Computed values

CuAlS2 (P63/mmc), +1.2% uniaxial strain along [11-20] by GAM (remark: doubtful: the result may have an error that comes from the set-up or the analysis) => static k value 10.9 [measured: unstrained CuAlS2 (I-42d): static permittivity 7]
orthorhombic Al₃Ni₅ (#65), +1% equibiaxial strain in (010) by PBEsol => theoretical band gap Eg 0.00 eV